Computed values

Q: What does r2SCAN, with a core hole give for B3 Co1 Mn1 (Cmcm, No. 63) (element: B)?
A: The mean B 1s BE (with core hole) is 187.95 eV and the site-to-site spread in B 1s binding energy (max − min) is 0.12 eV.

Task: estimate the r2SCAN, with a core hole result for B4 W1 Y1 (Pbam, No. 55) (element: B).
Answer: mean B 1s BE (with core hole) 187.38 eV and site-to-site spread in B 1s binding energy (max − min) 0.10 eV